First-principles data

Task: estimate the DFT (r2SCAN) result for cubic BaCuAl [P2_13] (remark: metallic, and in good metals electrons carry most of the heat).
Answer: B/G 2.18, longitudinal speed of sound 3.80 km s⁻¹, shear sound velocity 2.03 km s⁻¹, mean sound velocity vm 2.26 km s⁻¹, Debye temperature (ΘD) 226 K and amorphous limit of the lattice thermal conductivity 0.49 W m⁻¹ K⁻¹

Task: estimate the DFT (r2SCAN) result for LaPt2Au3 [Imm2] (remark: metallic, and in good metals electrons carry most of the heat).
Answer: B/G 3.03, longitudinal speed of sound 3.65 km s⁻¹, shear sound velocity 1.75 km s⁻¹, mean sound velocity vm 1.96 km s⁻¹, Debye temperature (ΘD) 218 K and amorphous limit of the lattice thermal conductivity 0.55 W m⁻¹ K⁻¹

Q: What does r2SCAN+rVV10 give for monoclinic Cs4Ti3S14 [C2/c]?
A: The B/G is 1.99, the longitudinal speed of sound is 3.35 km s⁻¹, the shear sound velocity is 1.84 km s⁻¹, the mean sound velocity vm is 2.05 km s⁻¹, the Debye temperature (ΘD) is 204 K and the amorphous limit of the lattice thermal conductivity is 0.44 W m⁻¹ K⁻¹.

Task: estimate the DFT (r2SCAN) result for Mg2FeRuAs2 [C2/m] (remark: metallic, and in good metals electrons carry most of the heat).
Answer: B/G 2.26, longitudinal speed of sound 5.17 km s⁻¹, shear sound velocity 2.73 km s⁻¹, mean sound velocity vm 3.05 km s⁻¹, Debye temperature (ΘD) 356 K and amorphous limit of the lattice thermal conductivity 0.91 W m⁻¹ K⁻¹